Computed values

- rhombohedral Li2CaSn2Te4 (space group R-3m): HSE theoretical least direct gap 1.57 eV, theoretical band gap with spin-orbit coupling 1.38 eV
- rhombohedral TiVO3 (space group R-3), gap: HSE06, wavelength: 589, thickness: 500: r²SCAN+U with independent particles and HSE06's gap spread of the onset of absorption between polarisations 0.00 eV, absorption coefficient at 589 nm 51.10 per μm, limiting solar efficiency of a film 500 nm thick 19.8 %, electronic permittivity by independent particles 7.81
- Cs2NiTe2 (space group Pbam), temperature: 600, doping: 21: r²SCAN with spin-orbit coupling conductivity mass with 10²¹ electrons per cm³ at 600 K 1.39 mₑ, peak power factor with electrons at 600 K for 10 fs 56.9 μW/(cm K²), peak power factor with electrons at 600 K for 10 fs along the best axis 166.4 μW/(cm K²), conductivity mass with 10²¹ holes per cm³ at 600 K 5.41 mₑ, peak power factor with holes at 600 K for 10 fs 26.9 μW/(cm K²), peak power factor with holes at 600 K for 10 fs along the best axis 75.8 μW/(cm K²)
- cubic MgTi3N4 (space group Pm-3m): r²SCAN density 4.91 g/cm³, energy above competing phases 6 meV/atom, cohesive energy 6.13 eV/atom, states at Fermi level 0.24 per eV per atom
- orthorhombic Pt2SnS3 (space group Pnma), temperature: 300: Boltzmann equation in PET-MAD, on a structure that the potential relaxed and DFT didn't share of the lattice thermal conductivity that is tunnelling between modes at 300 K by the Boltzmann equation in a learned potential 0.81 %, share of the heat-carrying phonons' scattering that is by four-phonon collisions at 300 K by the Boltzmann equation in a learned potential 3.2 %, free path beyond which half of the heat is carried at 300 K by the Boltzmann equation in a learned potential 70.4 nm, lattice thermal conductivity along a at 300 K by the Boltzmann equation in a learned potential 5.88 W/(m K), lattice thermal conductivity along b at 300 K by the Boltzmann equation in a learned potential 16.26 W/(m K), lattice thermal conductivity along c at 300 K by the Boltzmann equation in a learned potential 6.71 W/(m K)
- LiPd2Ga (space group P4/mmm), (001) surface: r²SCAN surface energy 1.44 J/m2
- cubic yttrium oxyfluoride (space group F-43m): r²SCAN electronic permittivity by r2SCAN 3.33
- tetragonal Fe8NiRh3 (space group P4/mmm): r²SCAN volume 12.6 Å³/atom